Simulation summary

- 4H-SiC in P63mc, As on Si's site next to B on Si's site, 4H polytype, charge 0, on the Si site with 4 C at 1.88 to 1.89 Å and the Si site with 4 C at 1.89 to 1.90 Å: r2SCAN (remark: such values missed their lab check) ΔE_B(Si 2p) relative to the perfect crystal (initial state, mean of 2 atoms 3.4 Å from the defect centre) -0.15 eV, ΔE_B(Si 2p) relative to the perfect crystal (initial state, mean of 2 atoms 4.0 Å from the defect centre) -0.17 eV, ΔE_B(Si 2p) relative to the perfect crystal (initial state, mean of 2 atoms 4.4 Å from the defect centre) -0.19 eV, C 1s binding energy shift relative to defect-free bulk in the initial-state approximation (single atom 4.5 Å from the defect centre) 0.18 eV
- zinc-blende SiGe in F-43m, P on Ge's site next to Sb on Si's site, an ordered alloy, charge 0: r2SCAN (remark: such values missed their lab check; one k-point can split like atoms by about 0.3 eV) ΔE_B(Si 2p) relative to the perfect crystal (initial state, mean of 2 atoms 6.4 Å from the defect centre) -0.14 eV